DFT results

At the ωB97M-V//ωB97X-D3(BJ) level, the gas-phase formation of Zn(HCOO)(CH$_3$) and CH$_4$ from Zn(CH$_3$)$_2$ and HCOOH by protonolysis shows a κ$_{Eck}$ at 100 °C for the highest-lying TS of 1.6, a κ$_{Eck}$ at 200 °C for the highest-lying TS of 1.3, a κ$_{Eck}$ at 300 °C for the highest-lying TS of 1.2 and a κ$_{Eck}$ at 400 °C for the highest-lying TS of 1.2.
According to ωB97M-V//ωB97X-D3(BJ), the formation of CuH(NH$_2$)I from CuI and NH$_3$ by gas-phase oxidative addition has an Eckart tunneling correction factor at 100 °C for the highest transition state on the triplet path of 8.4, an Eckart tunneling correction factor at 200 °C for the highest transition state on the triplet path of 3.2, an Eckart tunneling correction factor at 300 °C for the highest transition state on the triplet path of 2.1 and an Eckart tunneling correction factor at 400 °C for the highest transition state on the triplet path of 1.7.
At the ωB97M-V//ωB97X-D3(BJ) level, GeCl$_4$ + Zn(C$_2$H$_5$)$_2$ → GeCl$_3$CH$_2$CH$_3$ + Zn(C$_2$H$_5$)Cl (gas-phase ligand exchange) shows a κ$_{Eck}$ at 100 °C for the highest-lying TS of 1, a κ$_{Eck}$ at 200 °C for the highest-lying TS of 1, a κ$_{Eck}$ at 300 °C for the highest-lying TS of 1 and a κ$_{Eck}$ at 400 °C for the highest-lying TS of 1.
According to ωB97M-V//ωB97X-D3(BJ), the insertion reaction SiHCl$_3$ + SiH$_2$ → SiH$_2$ClSiHCl$_2$ in the gas phase has a κ$_{Eck}$ at 100 °C for the highest-lying TS of 1, a κ$_{Eck}$ at 200 °C for the highest-lying TS of 1, a κ$_{Eck}$ at 300 °C for the highest-lying TS of 1 and a κ$_{Eck}$ at 400 °C for the highest-lying TS of 1.